Computed values

a Si vacancy near the interface of SiO2 on 4H-SiC(1-100), 1.9 Å into the 4H-SiC from interface 1, at a site bonded to 4 C; HSE06 (remark: one site in one model; this method missed its lab check); Hubbard U of the defect level, U_eff, with q = -2 as the middle charge state: 0.59 eV; Hubbard U of the defect level, U_eff, with q = -3 as the middle charge state: 0.64 eV
SiO2/Si(111) interface with a nearby oxygen vacancy, 2.2 Å into the amorphous SiO2 from interface 2, at a site bonded to 2 Si; HISS (remark: one site in one model; the carrier is trapped on other atoms nearby; its rebonding leaves an atom further out short of a bond; the same calculation in HSE06 missed its lab check); Hubbard U of the defect level, U_eff, with q = +1 as the middle charge state: -0.85 eV
near-interface V_O, amorphous Al2O3 on 1L WSe2, 1.7 Å into the amorphous Al2O3 from interface 1, at a site bonded to 3 Al; TASK (remark: one site in one model; not converged with the cell's size; a lower structure may be missing; the same calculation in HSE06 missed its lab check); Hubbard U of the defect level, U_eff, with q = +1 as the middle charge state: 0.26 eV
a Ga vacancy near the interface of pseudomorphic Al0.25Ga0.75N on GaN(0001), 4.2 Å into the GaN from interface 2, the N face, (000-1), of GaN against Al0.25Ga0.75N, at a site bonded to 4 N; r2SCAN (remark: one site in one model; the defect moves or rebonds away from this site; includes a wider rearrangement of the stack; a broken-symmetry spin state; the same calculation in HSE06 missed its lab check); Hubbard U of the defect level, U_eff, with q = +2 as the middle charge state: -0.40 eV
interstitial oxygen close to the interface of a-HfO2 on 1L MoS2, 5.5 Å into the amorphous HfO2 from interface 1, bonded to 1 Hf + 1 O at charge +1, bonded to 3 Hf at charge -2; r²SCAN+rVV10 (remark: one site in one model; includes a wider rearrangement of the stack; the defect moves or rebonds away from this site; its depth differs with its charge; the same calculation in HSE06 missed its lab check); Hubbard U of the defect level, U_eff, with q = 0 as the middle charge state: 0.93 eV; Hubbard U of the defect level, U_eff, with q = -1 as the middle charge state: -0.04 eV
an In vacancy near the interface of Al2O3 on As-terminated In0.5Ga0.5As(001), 2.3 Å into the In0.5Ga0.5As from interface 2, the lower As-terminated (001) face of In0.5Ga0.5As against Al2O3, at a site bonded to 4 As; HSE06 (remark: one site in one model; the defect moves or rebonds away from this site; this method missed its lab check); Hubbard U of the defect level, U_eff, with q = 0 as the middle charge state: 0.00 eV
an O vacancy near the interface of amorphous Al2O3 on β-Ga2O3(-201), 3.7 Å into the amorphous Al2O3 from interface 1, at a site bonded to 3 Al; HISS (remark: one site in one model; a lower structure may be missing; the same calculation in HSE06 missed its lab check); Hubbard U of the defect level, U_eff, with q = +1 as the middle charge state: -0.19 eV
near-interfacial O_i defect in the Al2O3-on-4H-SiC(0001) structure, 0.4 Å into the amorphous Al2O3 from interface 2, the C face, (000-1), of 4H-SiC against Al2O3, bonded to 1 C + 2 Si at charge +2, bonded to 1 Al + 1 C at charge -2; r2SCAN (remark: one site in one model; its depth differs with its charge; the same calculation in HSE06 missed its lab check); Hubbard U of the defect level, U_eff, with q = +1 as the middle charge state: -0.94 eV
Ga_Si defect near the interface of Si3N4 with the polar faces of Al0.25Ga0.75N, 2.8 Å into the amorphous Si3N4 from interface 2, the N face, (000-1), of Al0.25Ga0.75N against Si3N4, at a site bonded to 4 N; HSE06 (remark: one site in one model; involves a charge at which the stack's own anions bond to each other; not converged with the cell's size; this method missed its lab check); Hubbard U of the defect level, U_eff, with q = 0 as the middle charge state: -0.70 eV
N on O's site near the interface of amorphous Al2O3 on amorphous InGaZnO4, 5.2 Å into the amorphous Al2O3 from interface 2, at a site bonded to 3 Al; TASK (remark: one site in one model; a nearby site is lower; a lower state of another sort isn't counted; includes a wider rearrangement of the stack; not converged with the cell's size; an unsure charge correction; the same calculation in HSE06 missed its lab check); Hubbard U of the defect level, U_eff, with q = +4 as the middle charge state: 1.71 eV; Hubbard U of the defect level, U_eff, with q = +3 as the middle charge state: -1.22 eV
near-interface Ge vacancy in SiO2/Si0.5Ge0.5(001) (Si0.5Ge0.5 pseudomorphic to Si), 9.1 Å into the Si0.5Ge0.5 from interface 2, at a site bonded to 2 Ge + 2 Si; r2SCAN (remark: one site in one model; a nearby site is lower; a lower state of another sort isn't counted; not converged with the cell's size; the same calculation in HSE06 missed its lab check); Hubbard U of the defect level, U_eff, with q = -1 as the middle charge state: 0.40 eV; Hubbard U of the defect level, U_eff, with q = -2 as the middle charge state: 0.42 eV; Hubbard U of the defect level, U_eff, with q = -3 as the middle charge state: 0.28 eV
interstitial hydrogen close to the interface of a-Al2O3 on 1L MoS2, 0.3 Å into the monolayer MoS2 from interface 2, bonded to 1 O at charge +1, bonded to 1 S at charge -1; HISS (remark: one site in one model; includes a wider rearrangement of the stack; its depth differs with its charge; the same calculation in HSE06 missed its lab check); Hubbard U of the defect level, U_eff, with q = 0 as the middle charge state: -3.20 eV
V_Ga near the SiO2/GaN interface on the polar faces of GaN, 1.2 Å into the GaN from interface 2, the N face, (000-1), of GaN against SiO2, at a site bonded to 4 N; TASK (remark: one site in one model; includes a wider rearrangement of the stack; not converged with the cell's size; the same calculation in HSE06 missed its lab check); Hubbard U of the defect level, U_eff, with q = +3 as the middle charge state: 0.80 eV; Hubbard U of the defect level, U_eff, with q = +2 as the middle charge state: 0.48 eV; Hubbard U of the defect level, U_eff, with q = +1 as the middle charge state: 0.56 eV
O_i point defect near the interface of a-Al2O3 on a-InGaZn4O7, 4.4 Å into the amorphous Al2O3 from interface 1, bonded to 3 Al at charge +2, bonded to 4 Al at charge -2; HSE06 (remark: one site in one model; the defect moves or rebonds away from this site; its depth differs with its charge; this method missed its lab check); Hubbard U of the defect level, U_eff, with q = 0 as the middle charge state: 1.54 eV
interstitial B near the interface of HfO2/SiO2 on Si(001) (model 2), 0.0 Å into the amorphous SiO2 from interface 3, the second interface of SiO2 with HfO2, bonded to 2 O at charge +3, bonded to 2 Hf + 1 O at charge -1; HSE06 (remark: one site in one model; includes a wider rearrangement of the stack; the defect moves or rebonds away from this site; not converged with the cell's size; its depth differs with its charge; this method missed its lab check); Hubbard U of the defect level, U_eff, with q = +2 as the middle charge state: -1.80 eV; Hubbard U of the defect level, U_eff, with q = +1 as the middle charge state: 5.10 eV
interstitial H near the interface of SiO2 on relaxed Si0.25Ge0.75(001), 2.8 Å into the amorphous SiO2 from interface 2, bonded to 1 Ge at charge +1, bonded to 1 H at charge -1; r2SCAN (remark: one site in one model; the defect moves or rebonds away from this site; its depth differs with its charge; the same calculation in HSE06 missed its lab check); Hubbard U of the defect level, U_eff, with q = 0 as the middle charge state: 0.19 eV